First-principles data

- In₄Au₅Ni (C2/m, No. 12), (1 1 0) surface plane, 11.8 Å thin film: r2SCAN avg. NN distance r_NN 2.677 Å, extent of the slab's atomic coordinates along the surface normal 10.60 Å, separation of the closest pair of atoms 2.607 Å
- MnAu2Zn (Fm-3m), (110) surface, 4.4 Å film: r2SCAN avg. NN distance r_NN 2.733 Å, extent of the slab's atomic coordinates along the surface normal 2.385 Å, separation of the closest pair of atoms 2.730 Å
- Pt5PdCu6 (P2/m), (001) surface, 13.0 Å film: r2SCAN avg. NN distance r_NN 2.622 Å, extent of the slab's atomic coordinates along the surface normal 10.85 Å, separation of the closest pair of atoms 2.609 Å
- MnCaF₆ (Fm-3m, No. 225), (0 0 1) surface plane, 12.1 Å thin film: HSE06 avg. NN distance r_NN 1.852 Å, extent of the slab's atomic coordinates along the surface normal 11.75 Å, separation of the closest pair of atoms 1.739 Å
- CuTi₆Te₂, (10-10)-oriented slab, slab thickness of about 12 Å, indexed in the ordered cell, Ti atoms nearest the surface replaced with Zr: PBEsol avg. NN distance r_NN 2.625 Å, thickness d from the bottommost to the topmost atom 10.78 Å, distance from a substituted site to the nearest host atom in the film 2.761 Å
- TaTi₂Ge₂ (P4/mbm, No. 127), (1 0 0) surface plane, 13.5 Å thin film: r2SCAN avg. NN distance r_NN 2.587 Å, extent of the slab's atomic coordinates along the surface normal 12.29 Å, separation of the closest pair of atoms 2.532 Å
- AuCa₂O₂Br (R-3m, No. 166), (11-20) surface plane, 7.5 Å thin film: HSE06 avg. NN distance r_NN 2.213 Å, extent of the slab's atomic coordinates along the surface normal 6.348 Å, separation of the closest pair of atoms 1.992 Å
- GaRhYCa (Amm2, No. 38), (0 1 0) surface plane, 6.0 Å thin film: r2SCAN avg. NN distance r_NN 2.703 Å, extent of the slab's atomic coordinates along the surface normal 4.535 Å, separation of the closest pair of atoms 2.444 Å
- MoW₅Ta₆ (Immm, No. 71), (0 1 0) surface plane, 20.4 Å thin film: PBEsol avg. NN distance r_NN 2.752 Å, extent of the slab's atomic coordinates along the surface normal 18.05 Å, separation of the closest pair of atoms 2.721 Å
- NbCuAl (I4mm), (100) surface, 5.7 Å film: r2SCAN avg. NN distance r_NN 2.511 Å, extent of the slab's atomic coordinates along the surface normal 4.153 Å, separation of the closest pair of atoms 2.436 Å
- Cu₃AgTi₂ (P3m1, No. 156), (11-20) surface plane, 6.7 Å thin film: r2SCAN avg. NN distance r_NN 2.488 Å, extent of the slab's atomic coordinates along the surface normal 5.760 Å, separation of the closest pair of atoms 2.296 Å
- SnPd₂Tb (Fm-3m, No. 225), (1 1 0) surface plane, 4.7 Å thin film: PBEsol avg. NN distance r_NN 2.742 Å, extent of the slab's atomic coordinates along the surface normal 2.824 Å, separation of the closest pair of atoms 2.733 Å